DFT results

- amorphous WNi (atomic ratio W:Ni = 71:29): r2SCAN meta-GGA (remark: a learned potential made the glass; some cells are partly ordered) mass density ρ<sub>m</sub> 16.8 g/cc
- amorphous Y<sub>2</sub>O<sub>3</sub>, Au<sub>Y</sub>, mean over sites: HSE06 hybrid DFT (remark: this method failed its lab check; a learned potential made the glass; only 3 of 6 sites gave a value) effective correlation energy U for charge state 0 1.63 eV